gaseous FeO2, name: iron dioxide | r2SCAN-D4//ωB97X-D3(BJ) (remark: not checked against measurements; a ground state's spin is unsure) | vertical electron affinity 2.21 eV | adiabatic electron affinity 2.14 eV | anion vertical detachment energy 2.95 eV
amorphous In-Ga oxide (In:Ga = 1:1), O atom (neighbours Ga at 1.93 Å (which has 5 O), In at 2.04 Å (5 O), In at 2.05 Å (5 O); 2.11 Å from the defect) at an O vacancy (charge +1; the missing O was bonded to 3 In; nearest metals In at 2.0 Å, In at 2.1 Å, In at 2.5 Å, Ga at 3.4 Å and In at 3.4 Å) | LAK on r2SCAN geometries (remark: a learned potential made the glass; this form is never the stable one in HSE06) | net s spin on the atom (in its PAW sphere) 0.005 electrons | net p spin on the atom (in its PAW sphere) 0.046 electrons